DFT results

amorphous InGaZnO4 (cooled at 3 K/ps), In atom (bonded to 6 O; 2.53 Å from the defect) at interstitial H (charge +1; as a hydroxyl; nearest metals In at 2.5 Å, In at 2.7 Å, In at 2.7 Å, Zn at 2.7 Å and Ga at 2.7 Å); LAK on r2SCAN geometries (remark: such values missed their lab check, which had only other elements; a learned potential made the glass); QCC C_Q for In-115: 204 MHz